Formula, Symmetry, Case, Method, Remark, Result
Au2Ag3, C2/m, "B_i[0] defect, 30 atoms per supercell", HSE06, -, DOS within ~0.4 eV of EF 0.241 states/eV per atom
Y7Pd2Se2, Imm2, -, HSE06, -, DOS within ~0.4 eV of EF 0.655 states/eV per atom
IrCu2Al3, P4/mmm, -, LDA, -, DOS within ~0.4 eV of EF 0.319 states/eV per atom
Ni2SbTe3, P-3m1, "Ga_Ni defect (next to 6 Te), on 1 of 12 sublattice sites", OFR2, -, DOS within ~0.4 eV of EF 0.514 states/eV per atom
B2 ScPd, -, -, EV93, -, DOS within ~0.4 eV of EF 0.736 states/eV per atom
TaFeSi, Pnma, "W_Ta defect, on 1 of 8 sublattice sites", HSE06, -, DOS within ~0.4 eV of EF 0.342 states/eV per atom
Ta2VC2Si, I4mm, "Si_Ta[0] defect (5-fold site), 30 atoms per supercell", PBEsol, -, DOS within ~0.4 eV of EF 0.406 states/eV per atom
MgZr3N, Pmmm, -, LDA, -, DOS within ~0.4 eV of EF 0.659 states/eV per atom
Hf2W10Mo9C21, P-62m, dopants on mutually distant sites, PBEsol, -, DOS within ~0.4 eV of EF 0.309 states/eV per atom
CoPd2Se4, C2/m, -, SG4, -, DOS within ~0.4 eV of EF 0.624 states/eV per atom
Mo2Ru3Co2, P3m1, -, r²SCAN+rVV10, -, DOS within ~0.4 eV of EF 0.951 states/eV per atom; electron spin polarization in an energy window around EF -21.09 %; highest spin moment of any atom 2.004 μB
CeLaO2, R-3m, "Y_La defect, on 1 of 7 sublattice sites", r2SCAN, -, DOS within ~0.4 eV of EF 1.083 states/eV per atom
LiCa2RuO6, P2_1/c, "Li_Ru[0] defect, 40 atoms per supercell", HSE06, -, DOS within ~0.4 eV of EF 0.106 states/eV per atom; electron spin polarization in an energy window around EF -71.09 %; M_tot per cell 3 μB; highest spin moment of any atom 0.725 μB
VW2MoSi8, P4/mmm, "Ge_Si defect (next to 5 Si, 4 V and 1 W), on 1 of 32 sublattice sites", r2SCAN, -, DOS within ~0.4 eV of EF 0.217 states/eV per atom
Au4Ag7, P-6m2, -, HSE06, -, DOS within ~0.4 eV of EF 0.235 states/eV per atom
HfTiSe3Te, P2_1/m, -, optB88-vdW, "doubtful: the average over energy may be far from the value at the Fermi level itself, and can even change the other way", DOS within ~0.4 eV of EF 0.398 states/eV per atom
MoWPt4Ni3, Cm, -, HISS+SOC, -, DOS within ~0.4 eV of EF 0.348 states/eV per atom
V15Ru, Pm-3m, -, r2SCAN, -, DOS within ~0.4 eV of EF 1.423 states/eV per atom
TaNi2AlGe2, I4mm, -, LDA, -, DOS within ~0.4 eV of EF 0.414 states/eV per atom
B2 nickel monoaluminide, -, -, OFR2, -, DOS within ~0.4 eV of EF 0.434 states/eV per atom
B1 scandium phosphide, -, "Vac_P[0] defect, 32 atoms per supercell", BEEF-vdW, -, DOS within ~0.4 eV of EF 0.245 states/eV per atom
Ni3Cu, I4/mmm, "neutral B interstitial, 32-atom cell", r²SCAN+rVV10, -, DOS within ~0.4 eV of EF 0.987 states/eV per atom; electron spin polarization in an energy window around EF -63.67 %; M_tot per cell 11.97 μB; highest spin moment of any atom 0.656 μB
ZrIrGa2, Cmcm, "Ti_Zr defect, on 1 of 8 sublattice sites", PBEsol, -, DOS within ~0.4 eV of EF 0.478 states/eV per atom
Fe25Ir2, I4/mmm, middle pair, HISS, -, DOS within ~0.4 eV of EF 0.492 states/eV per atom